DFT results

Within DFT-r2SCAN, the V_Sc–S complex in scandium trialuminide (Al3Sc) (No. 221) (S with 4 Al and 1 Sc neighbors) is found to have a shortest sulfur-aluminum distance of 2.35 Å, a shortest sulfur-scandium distance of 2.83 Å and a S offset from the closest perfect-lattice Sc position (a vacancy) of 1.24 Å.
Within ωB97X-D3(BJ), gaseous TaOI (name: iodooxotantalum) (remark: a ground state's spin is unsure) is found to have an energy of zero-point vibrations of 0.086 eV.
Within r²SCAN+rVV10, a free-standing HfO2 slab (parent phase: polar orthorhombic Pca21, orientation: (111), cation layers: 2) (c-axis polarization, per 45 Å² cell: 1 extra OH⁻ on the positive side, 1 extra H⁺ on the negative side) (remark: not checked against measurements) is found to have a polar displacement at the film center normalized to the bulk value (along the bulk polar direction) of 89 %, a magnitude of the in-plane cation off-centering relative to the anions at the slab center of 0.190 Å and a polar displacement of cations relative to anions at the film center, toward the positive surface of 0.178 Å.
the reaction Co(tmeda)Cl2(g) + 2 SiH3CH3(g) → CoSi2(s) + tmeda(g) + C2H4(g) + 3 H2(g) + 2 HCl(g) (tmeda: tetramethylethylenediamine) was studied in ωB97M(2) with measured sublimation enthalpies and rev-vdW-DF2's formation energy of the solid (remark: the same calculation in ωB97M-V missed its lab check), where its reaction enthalpy at 298 K equals 1.58 eV.
An O atom (neighbours Zn at 2.02 Å (which has 4 O), Zn at 2.02 Å (4 O), In at 2.08 Å (5 O), In at 2.10 Å (5 O); 2.67 Å from the defect) at an O vacancy (charge +2; the missing O was bonded to 4 In; nearest metals In at 2.0 Å, In at 2.3 Å, In at 2.4 Å, In at 2.4 Å and Ga at 3.3 Å) in amorphous phase of In-Ga-Zn-O with 3:1:2 cation stoichiometry was studied in DFT-r2SCAN (remark: such values missed their lab check; a learned potential made the glass; includes a lasting rearrangement of the glass; the sign means little, as η is near 1), where its ¹⁷O C_Q equals 3.22 MHz and its quadrupole asymmetry parameter η equals 1.
the C + I system (two neutral atoms in free space) (lowest electronic state identified) was studied in scalar-relativistic r²SCAN, where its HOMO level at 0.5 Å separation equals -2.93 eV, its HOMO level at 0.6 Å separation equals -2.57 eV, its HOMO level at 0.7 Å separation equals -2.01 eV, its HOMO level at 0.8 Å separation equals -2.70 eV, its HOMO level at 0.9 Å separation equals -3.94 eV and its HOMO level at 1 Å separation equals -3.92 eV.
Ta(NMe2)5 adsorbed on amorphous Al2O3 with 7.2 OH per nm² (coverage 0.45 per nm², reacted: TaC10H31N5 (with H from the surface, on O)) was studied in HSE06-D3//r²SCAN+rVV10 (remark: not checked against measurements; one small patch, and a learned potential made the glass; the surface is metastable, as it has a lower form; other products may be lower), where its reactive adsorption energy relative to the gas-phase molecule (negative = exothermic) equals -1.97 eV.
Within rev-vdW-DF2, BH2 on the (111) surface of rhodium precovered with 23.8 boron atoms per nm² (lateral cell area: 1.01 nm²) (remark: this method missed its lab check on clean surfaces; the surface itself rearranges; the layer rearranges into a lower form than its reference; an adsorbed state may be short-lived; the layer has a lower arrangement that the search missed) is found to have an E_form using BH3 gas and H2 gas as references of -1.43 eV and a ΔΔE_ads vs. clean surface (positive = weaker binding) of 0.87 eV.
Within DD-r²SCAN, a nearest-neighbor V_O–H_i pair in monoclinic zirconium(IV) oxide (No. 14) (ground-state structure at each charge state q) (remark: not checked against measurements) is found to have a relaxation volume in charge state -1 with the Fermi level at the valence band maximum of 2.6 Å³, a relaxation volume for q = -1, EF at the CBM of 2.3 Å³, a rate of change of the formation energy with equibiaxial tensile strain in (001), charge -1, Fermi level at the top of the valence band of -71 meV/% and a dE_f/dε (uniaxial stress ∥ [100], tensile ε > 0, q = -1, EF = E_VBM) of -85 meV/%.
CH3CH2CH2* dissociation to CH3CHCH2* + H* at the (211) surface of iridium was studied in RPBE//rev-vdW-DF2, where its activation energy (Ea) relative to the adsorbed reactant state equals 0.32 eV.
AlH3* → AlH2* + H* on the Al-terminated θ-CuAl2(001) surface was studied in rev-vdW-DF2 (remark: the saddle is mainly another motion than the bond's breaking), where its Al-H bond length in the transition state (breaking bond) equals 2.83 Å, its ν‡ (magnitude of the imaginary frequency, fixed slab) equals 248 cm-1, its net QTAIM charge on the adsorbate in the transition state equals -1.48 e and its E_ZPE(TS) − E_ZPE(IS) equals -0.07 eV.
Within B2GP-PLYP-D3(BJ)//ωB97X-D3(BJ), the gas-phase dissociation LaCl3(SMe2) → LaCl2(SMe2) + Cl (remark: not checked against measurements) is found to have a bond strength (BDE, 0 K) of 5.62 eV.
The etch step SOCl2(g) → Cl (on 1 Si) + SOCl (on 1 N and 1 Si) (SOCl2 breaking its S-Cl bond) on clean (0001)-oriented β-Si3N4 surface (1.50 nm² slab model) was studied in r²SCAN+rVV10 (remark: the surface is metastable, as it has a lower form), where its vacuum-aligned HOMO level of the starting slab equals -6.21 eV, its slab LUMO energy vs. vacuum before the reaction step equals -3.34 eV and its change in outward dipole moment per cell from the initial surface to the adsorbed products equals 0.18 e Å.
Within RPBE, the coincidence interface of NiAl(110) with O-terminated α-quartz SiO2(0001) (matched at 15:8 surface cells, rotated by 30°, SiO2 strained by 2.9% and 0.8%) (remark: not checked against measurements; an idealized interface; a lower structure may exist; the partner has distorted; the bare oxygen-rich face may have a lower form) is found to have a work of separation for cleavage within the NiAl, with its interfacial layer left attached of 2.67 J m-2.
Within PBEsol ΔSCF on r²SCAN+rVV10 geometries, an F atom (bonded to B, and to Ru of the surface; one of 2 alike) of intact adsorbed BF3 on pristine RuAl(110) (adsorbed at an areal density of 1.00/nm²) (remark: not checked against measurements) is found to have a BE(F 1s) + Φ(adsorbate-free surface) − BE(F 1s, F bonded to B in BF3 gas) of -4.20 eV.
Within B2GP-PLYP-D3(BJ)//ωB97X-D3(BJ), the gas-phase dissociation Ga(hfac) → Ga + hfac (hfac: hexafluoroacetylacetonato) (remark: not checked against measurements) is found to have a bond strength (BDE, 0 K) of 4.83 eV.
The etch step HBr(g) → Br (on 3 Y) + H (on 1 O) (HBr splitting its H-Br bond, starting over Y and O) on fluorinated C-type (bixbyite) Y2O3(111) with 3.1 μ-F per nm² (1.94 nm² slab model) was studied in HSE06-D3(BJ)//r²SCAN+rVV10, where its calculated Eg of the thin slab before reaction, surface states included equals 5.15 eV, its vacuum-aligned HOMO level of the starting slab equals -6.79 eV, its slab LUMO energy vs. vacuum before the reaction step equals -1.63 eV and its calculated electronic band gap of the product-adsorbed thin slab, with surface states included equals 5.20 eV.
Within DFT-HSE06, a nearest-neighbor Al_Zn–V_In pair in indium gallium zinc oxide (InGaZnO4) (No. 10) (Ga and Zn ordered in rows, charge -1, spin 1/2, on the In site with 6 O at a mean 2.19 Å, about Cs symmetry, nucleus: Zn with 5 O at 1.96 to 2.22 Å, 2.02 Å from the atom with the most spin) (remark: the isotropic part lacks core polarization) is found to have an a_iso(⁶⁷Zn) of -17.1 MHz and an axial component (A∥ − A_iso)/2 of the ⁶⁷Zn hyperfine tensor of 1.88 MHz.
ClF3 adsorbed on bare anatase TiO2(101) (coverage 0.86 per nm², intact) was studied in r²SCAN+rVV10 (remark: at best metastable, as a reacted form is lower in r2SCAN+rVV10), where its length of the shortest adsorbate-to-surface F-Ti bond equals 2.18 Å, its length of the shortest adsorbate-to-surface Cl-O bond equals 2.03 Å and its largest Δr(Cl–F) upon adsorption equals 0.138 Å.
Within PBEsol + harmonic transition-state theory on rescaled r²SCAN geometries and vibrations, F_i diffusion in niobium trialuminide (NbAl3) (No. 139) (slowest direction, parallel to [001]) (remark: not checked against measurements; a lower path may have been missed; the barrier differs much at the rougher settings that chose the path) is found to have a base-10 logarithm of the diffusivity D (m²/s) at 100 °C of -20.0, a base-10 logarithm of the diffusivity D (m²/s) at 400 °C of -13.9, a base-10 logarithm of the diffusivity D (m²/s) at 800 °C of -11.1, an activation energy for diffusion from the Arrhenius slope at 400 °C of 1.01 eV and a common logarithm of the diffusion frequency factor D₀ in m²/s at 400 °C of -6.4.
P21/c ZrO2 with 9.38% of the cations replaced by Ba, charge-balanced by O vacancies at 4.69% site concentration (unstressed, disorder represented by a single Zr29Ba3O61 quasirandom cell) was studied in HSE06 on r²SCAN+rVV10 geometries (remark: not checked against measurements; the polar phase is strongly distorted), where its energy above the polar orthorhombic phase (Pca2_1) equals -7.7 meV per formula unit.
Within HSE06 on r²SCAN geometries, an extra Li atom in hydrogenated amorphous silicon carbonitride (SiCN:H) with 21% H (Fermi level at mid-gap) (remark: not checked against measurements; the glass is a bond-switching model; no lower charge was tried; the guest binds to a flaw of the glass in some cells) is found to have a ground-state charge state of 1 e.
Within CCSD(T)//ωB97X-D3(BJ), the gas-phase dissociative electron attachment e⁻ + BH3(NCMe) → BH2(NCMe) + H⁻ (NCMe: acetonitrile) (remark: not checked against measurements) is found to have a thermodynamic threshold energy at 0 K of 2.55 eV.
The Zn_W defect in wolfram (W) (No. 229) was studied in DFT-r2SCAN, where its Ω_rel (supercell size: 216 sites) equals -1.8 Å³, its nearest defect atom–W distance equals 2.77 Å and its net atomic charge of the Zn defect atom from Bader analysis equals 0.01 e.